Calculated properties

r2SCAN+rVV10 predicts that an isolated Cu atom on TiN(111) capped with a complete layer of O on the lattice sites of the next N layer (remark: an idealized termination) has a nearest-neighbour distance to O at the saddle point for the most facile hop of 1.99 Å, a perpendicular height at the transition state for the most favourable hop, referenced to the clean surface's highest atom of 1.31 Å, a net atomic charge from Bader analysis at the saddle of the easiest hop of 0.80 e and a magnitude of the adatom's Hirshfeld spin moment at the transition state of the lowest-barrier hop of 0.00 Bohr magnetons.